Calculated properties

When Sc$_2$TiO$_5$ [Cmc2$_1$] is calculated with r2SCAN+U+rVV10, the net moment is 0.00 μB per atom.
We ran Boltzmann equation in PET-MAD, on a structure that the potential relaxed and DFT didn't on Lu$_2$CO$_2$N$_2$ [P$\bar{3}$m1] (temperature: 300) and found that its share of the lattice thermal conductivity that is tunnelling between modes at 300 K by the Boltzmann equation in a learned potential is 3.35 %, its share of the heat-carrying phonons' scattering that is by four-phonon collisions at 300 K by the Boltzmann equation in a learned potential is 13.4 %, its free path beyond which half of the heat is carried at 300 K by the Boltzmann equation in a learned potential is 23.2 nm, its lattice thermal conductivity along a at 300 K by the Boltzmann equation in a learned potential is 7.71 W/(m K), its lattice thermal conductivity along b at 300 K by the Boltzmann equation in a learned potential is 7.71 W/(m K) and its lattice thermal conductivity along c at 300 K by the Boltzmann equation in a learned potential is 4.75 W/(m K).
We ran G₀W₀@r2SCAN on beta-Be(OH)$_2$ and found that its electrons' onset of fast impact ionisation by G0W0 is 16.32 eV, its theoretical band gap by G0W0, as the ionisation rates use it is 9.40 eV, its holes' onset of fast impact ionisation by G0W0 is 18.1 eV and its lifetime of electrons 15 eV above the conduction bottom by G0W0 is 16.24 fs.
When Al$_2$TeS$_2$ [I4$_1$md] is calculated with r2SCAN+rVV10, the theoretical least direct gap is 3.20 eV.
We ran r2SCAN on Zr$_4$Fe$_2$N [Fd$\bar{3}$m] and found that its net moment is 0.00 μB per atom.
When In$_8$As$_7$P [F$\bar{4}$3m] is calculated with r2SCAN+rVV10, the bulk modulus is 61 GPa.
When AgMgInSe3 [C222] (temperature: 300) is calculated with HSE06, the lattice thermal conductivity in its best direction at 300 K by the Boltzmann equation in HSE06 is 1.72 W/(m K), the mean lattice thermal conductivity with one isotope of each element at 300 K by the Boltzmann equation in HSE06 is 1.60 W/(m K), the share of the heat-carrying phonons' scattering that is by four-phonon collisions at 300 K by the Boltzmann equation in HSE06 is 25.8 %, the free path beyond which half of the heat is carried at 300 K by the Boltzmann equation in HSE06 is 67.8 nm, the lattice thermal conductivity along a at 300 K by the Boltzmann equation in HSE06 is 1.32 W/(m K) and the lattice thermal conductivity along b at 300 K by the Boltzmann equation in HSE06 is 1.71 W/(m K).
We ran Boltzmann equation in r2SCAN+rVV10 on SrAg$_2$GeTe$_4$ [I222] and found that its mean width of the phonons, as a share of their frequency, at 300 K by the Boltzmann equation in r2SCAN is 20.40 %.
We ran r2SCAN on the (310) surface of ZnBe3Se4 [P-43m] and found that its surface energy is 0.77 J/m².
We ran r2SCAN+rVV10 on Sr$_3$Nd$_4$O$_9$ [Cc] and found that its volume is 15.3 Å³ per atom.
When V$_4$AlSn [P3m1] is calculated with r2SCAN, the volume is 15.6 Å³ per atom.
We ran anisotropic Eliashberg theory in r2SCAN on Sc$_2$RuSi$_2$ [C2/m] and found that its superconducting temperature by anisotropic Eliashberg theory in r2SCAN, with any correction for spin-orbit coupling is 0.7 K.
When CdZnTeS [R3m] is calculated with r2SCAN, the net moment is 0.00 μB per atom.
When LaFe$_3$(BO$_3$)$_4$ [R32] is calculated with Boltzmann equation in r2SCAN+U (remark: without scattering by spins), the ratio of the best direction's lattice thermal conductivity to the worst's at 600 K by the Boltzmann equation in r2SCAN+U is 1.15, the lattice thermal conductivity in its worst direction at 600 K by the Boltzmann equation in r2SCAN+U is 2.09 W/(m K) and the mean lattice thermal conductivity in r2SCAN+U at 600 K is 2.30 W/(m K).
When CaNdAlO$_4$(110) surface [I4mm] is calculated with r2SCAN (remark: 4f levels left out), the ionization potential is 6.07 eV.
When Zr$_3$BN [Cmcm] is calculated with r2SCAN, the phonon-limited resistivity at 300 K along the best direction in r2SCAN, with any correction for spin-orbit coupling is 49.37 μΩ cm.